First-principles data

TiN(111), with a full layer of O in the places of the next N, and H on one O in three, carrying the product of Ru(chd)(CO)3 → Ru(chd)(CO)2* + CO, reaction Ru(chd)(CO)2* + H2 → Ru(chd)(CO)2(H2) (which leaves the surface), 0.93 nm² cell, gas at 10 Pa by transition-state theory on optB88-vdW//r²SCAN+rVV10 (remark: not checked against measurements) => Arrhenius activation energy of the reaction from the adsorbed state (250 °C) 0.53 eV, log10 of the rate constant of the reaction from the adsorbed state in s⁻¹ (250 °C) 6.7, log10 of the reverse rate constant in s⁻¹ (250 °C) 9.1, Arrhenius activation energy of desorption of the gaseous product (250 °C) 0.77 eV, log10 of the rate constant of desorption of the gaseous product in s⁻¹ (250 °C) 10.2, log10 of the reaction probability per collision (250 °C) -5.8
amorphous HfO2 with 6.7 OH per nm², reaction O-H* + InMe3 → O-InMe2* + CH4 (InMe3 = trimethylindium) at a full inhibitor layer of butanethiol (bound by BuSH + OH* → C4H9S* + H2O; 3.3 per nm²), less one molecule per cell,, 1.19 nm² cell, gas at 10 Pa by transition-state theory on optB88-vdW//r²SCAN+rVV10 (remark: not checked against measurements; one patch of a glass that a learned potential made; with estimated vibrations) => Arrhenius activation energy of the reaction from the adsorbed state (250 °C) 0.73 eV, log10 of the rate constant of the reaction from the adsorbed state in s⁻¹ (250 °C) 6.1, log10 of the reverse rate constant in s⁻¹ (250 °C) -4.0, Arrhenius activation energy of desorption of the gaseous product (250 °C) 0.11 eV, log10 of the rate constant of desorption of the gaseous product in s⁻¹ (250 °C) 11.8, log10 of the reaction probability per collision (250 °C) -2.5